r2SCAN+rVV10 run on Ta3S4 (space group P-3m1, no. 164) finished: net magnetic moment = 0.00 μB per atom